Simulation summary

HSE06 hybrid DFT predicts that beta-Cu2HgI4(101) (space group #121) (slab thickness = 16.7 Å) has an electron affinity of 4.25 eV.
GGA-PBE predicts that a Zr dopant on an Y site in rocksalt YP (25% Zr doping) has a density of states within about 0.4 eV of the Fermi level of 0.215 states/eV per atom.
PET-OMAD-S (machine-learned potential) predicts that BC2N (space group #25) has a volume of 5.8 Å³/atom.
DFT-LDA predicts that wurtzite InN(10-10) (slab thickness = 9.2 Å) has a computed smallest direct gap of 0.328 eV. Measurements on bulk InN (wurtzite, P63mc) find a band gap of 0.69 eV (0 K).